When RuSnSi2As5 in P-1 is calculated with r2SCAN+rVV10, the atomic volume is 20 Å3/atom.

When LiTi(CN2)2 in Pbcn is calculated with r2SCAN, the atomic volume is 11 Å3/atom.

When Tc2Al in I4/mmm is calculated with r2SCAN, the atomic volume is 14 Å3/atom.

We ran HSE06 on MnAl2O5 in Cc and found that its atomic volume is 9 Å3/atom.